Computed values

With DFT-r2SCAN, we obtain for silver metaborate (AgBO₂) (#12) a conduction-band Fröhlich electron–phonon coupling constant of 2.25, an electron polaron binding energy Ep of 113 meV, an electron polaron effective mass of 1.1 m_e, a Fröhlich α (holes) of 3.77, a hole polaron binding energy of 195 meV and a polaron mass for holes of 5.6 m_e. Calculations on hexagonal yttrium oxide sulfide (#164) with DFT-r2SCAN yield a 1D u_rms(Y) at 0 K of 0.034 Å, a 1D u_rms(O) at 0 K of 0.054 Å and a 1D u_rms(S) at 0 K of 0.048 Å. Calculations on rhombohedral nickel subselenide with DFT-r2SCAN yield a plasma frequency along the a axis of 3.3 eV and a ħω_p,c of 3.3 eV. With DFT-r2SCAN, we obtain for B₄S₇Sn (#31) (remark: signs depend on the cell's orientation) an e15 component of the piezoelectric stress tensor of 0.05 C/m², an e24 component of the piezoelectric stress tensor of 0.26 C/m², an e31 component of the piezoelectric stress tensor of 0.27 C/m², an e32 component of the piezoelectric stress tensor of 0.25 C/m² and an e33 component of the piezoelectric stress tensor of 0.48 C/m².